DFT results

[r2SCAN+U] Cr₈AlY₇Te₈O₄₈ [#2], (101̄1)-oriented surface (remark: may be polar): surface energy σ = 1.2 J/m^2
[r²SCAN] LiNdTiO4 [P4/nmm] (remark: 4f moments left out): net magnetic moment of the cell with one Li atom removed relative to the pristine cell = 0.00 Bohr magnetons
[HSE06] AlCuTeSe [#9]: calculated minimum vertical gap between the valence and conduction bands = 2.22 eV
[r²SCAN] NbNi15Si24 [P3m1]: density ρ = 5.17 g/cm³, E_hull (compound itself excluded from the hull) = 96 meV per atom, cohesion energy = 5.03 eV per atom, Fermi-level density of states = 0.27 per eV per atom
[r²SCAN] Tl3HCl4 [Pmn21]: volume = 33 Å³ per atom
[r²SCAN] Pt₂Ge₃ [#62]: magnetic moment per atom = 0.0 Bohr magnetons per atom
[r²SCAN] HoCoC [P42/mmc], (101) surface: surface energy σ = 1.9 J/m^2
[r²SCAN] Ga₂Nd₂Sb [#166]: density ρ = 6.90 g/cm³, E_hull (compound itself excluded from the hull) = 45 meV per atom, Fermi-level density of states = 0.40 per eV per atom
[r²SCAN] AlMoGe [#153], (0001)-oriented surface: surface energy σ = 2.0 J/m^2
[r2SCAN+rVV10] Sn₄CsS₈ [#166]: density ρ = 3.51 g/cm³, E_hull (compound itself excluded from the hull) = 20 meV per atom, cohesion energy = 3.67 eV per atom, Fermi-level density of states = 0.24 per eV per atom
[r²SCAN] NbTa₁₁Ca₈O₃₈ [#3], (201)-oriented surface: surface energy σ = 1.1 J/m^2
[r2SCAN+rVV10] MnAsSe₃ [#12]: G = 16 GPa, Young's modulus of elasticity = 40 GPa